Calculated properties

We ran SOGGA on a neutral vacant Ag site (VAg) in AgZn4 in #139 (25-site supercell) and found that its density of states within about 0.4 eV of the Fermi level is 0.283 states/eV per atom.

We ran HSE06 on Y6P3TeSe2 in P-1 and found that its density of states within about 0.4 eV of the Fermi level is 0.283 states/eV per atom.

When Ge substituting for Ti in C15 TiCo2 in Fd-3m (1 in 8) is calculated with PET-OMat-S (machine-learned potential), the substitution energy is 0.89 eV.

We ran r2SCAN on ZrPdIn5 in #123 and found that its density of states within about 0.4 eV of the Fermi level is 0.441 states/eV per atom.

When Mg4Ag2Au4InHg in P2/m is calculated with PET-MAD-S 1.6 (machine-learned potential), the formation energy is -0.38 eV per atom.

We ran vdW-DF-cx on the (11-20) surface of YInSn in P3m1 (4.6 Å film) and found that its density of states within about 0.2 eV of the Fermi level is 0.720 states/eV per atom.

When ZnSiO3 in Ibam is calculated with r2SCAN (remark: doubtful: the cells may differ in a second way, such as a distortion that only some of them made, so their differences needn't come from the stated change), the density is 3.364 g/cm³. In the lab, ZnSiO3 (ilmenite, R-3) shows a density of 5.253 g/cm³ (X-ray density, powder X-ray diffraction).

When RbGeVCl6 in P312 is calculated with PBEsol, the elastic constant C44 is 6.95 GPa, the largest spin moment on one atom is 1.865 μB, the Poisson's ratio (Hill average) is 0.325, the longitudinal speed of sound in a polycrystal is 3.175 km/s, the transverse speed of sound in a polycrystal is 1.616 km/s and the elastic Debye temperature is 175.0 K.

We ran r2SCAN on a neutral native C interstitial (C_i) in Ta2VMoC2 in #156 (24-site supercell) and found that its density of states within about 0.4 eV of the Fermi level is 0.414 states/eV per atom.

When a (10-10) film of Sc3Ga (about 11 Å thick) is calculated with HSE06, the density of states within about 0.2 eV of the Fermi level is 0.908 states/eV per atom.

We ran optB88-vdW on VNbO4 in #35 and found that its density of states within about 0.2 eV of the Fermi level is 0.515 states/eV per atom, its spin polarisation near the Fermi level is 79.41 % and its largest spin moment on one atom is 1.454 μB.

We ran HSE06 on the (11-20) face of CaMgAu4In2 in #166 (slab thickness = 11.9 Å) and found that its density of states within about 0.2 eV of the Fermi level is 0.279 states/eV per atom.

We ran B3LYP on substitutional Ti on the Cu site (TiCu) in chalcopyrite CuInS2 in #122 (25% Ti doping) (remark: doubtful: the cell isn't fully relaxed) and found that its calculated widest gap near the Fermi level is 0.327 eV, its calculated gap between filled and empty levels is 0.000 eV, its net spin moment of the cell is 2 μB and its largest spin moment on one atom is 1.519 μB. Experimentally, undoped CuInS2 (I-42d) has a band gap of 1.56 eV.

When a (010)-oriented film of Ru2CuAl3 (film thickness ~12 Å, {110}-oriented with respect to the parent cubic axes, Co in place of the outermost Ru) is calculated with rMS-RPBEl, the density of states within about 0.2 eV of the Fermi level is 0.398 states/eV per atom, the spin polarisation near the Fermi level is -19.82 % and the largest spin moment on one atom is 1.125 μB.

We ran SOGGA11 on substitutional Sc on the Zr site (Sc_Zr) (site 2 of 4) in Zr4V3N7 in #160 (8.33% Sc doping) (remark: doubtful: the cells may differ in a second way, such as a distortion that only some of them made, so their differences needn't come from the stated change) and found that its density of states within about 0.4 eV of the Fermi level is 0.548 states/eV per atom.

We ran r2SCAN on substitutional C on the N site (CN) (site 4 of 4) in TaNb2N3 in #44 (1 out of 12) and found that its lattice constant a is 2.955 Å, its lattice constant b is 17.25 Å, its lattice constant c is 5.121 Å, its mean distance from the doped site to its 6 nearest neighbours is 2.225 Å and its change in volume per atom is 0.406 %.